CSi₄ (C2/m), P_Si center (site 1 of 4), 4.17% P substitution by DFT-PBE => N(E) within ~0.4 eV of E_F 0.317 states/eV per atom
Ti3AgS3 (P63/mmc) by DFT-PBEsol => N(E) within ~0.4 eV of E_F 0.867 states/eV per atom
FeNi₆ (C2/m) by EAM (force field) => frequency of the lowest Γ-point optical mode (negative values denote imaginary frequencies) 124.6 cm^-1
AuCdSb (F-43m), neutral Cd interstitial, 24-atom cell by DFT-PBEsol => maximum host-atom displacement 0.117 Å
Zr₆CN₃ (R3), S_N center (site 3 of 3), 1 in every 9 substituted by DFT-r2SCAN => N(E) within ~0.4 eV of E_F 0.495 states/eV per atom
SnGeSeTe(11-20) slab (R3m), slab thickness = 8.3 Å by HSE03 => calculated energy gap 0.86 eV
rutile-type silicon(IV) oxide(100) slab, slab thickness = 4.2 Å by optB88-vdW => specific surface energy 1.57 J/m² [experiment: SiO2 (amorphous): mean surface energy = 0.27 J/m² (surface enthalpy)]
titanium disilicide (C2/c), In_Si center (12-fold site), 1 in every 20 substituted by DFT-PBE => N(E) within ~0.4 eV of E_F 0.287 states/eV per atom